When the aqueous cleavage of the Si-O bond of SiF3-OH by OH⁻ (3 further explicit waters, etchant at 1 mol/L, an alternative to the lowest path found, associative path) is calculated with PBE0-D3(BJ)/SMD//B3LYP-D4 (remark: this method missed its lab check), the Gibbs free energy barrier at 25 °C (largest rise from the reactants or any preceding minimum) is 65.8 kJ/mol.